DFT results

formula, symmetry, method, average volume per atom [Å³/atom]
Nb-Pt compound Nb4Pt5, I4/mmm, r²SCAN, 16
GePb3Te12, I4/mmm, PET-MAD-S 1.6 (machine-learned potential), 33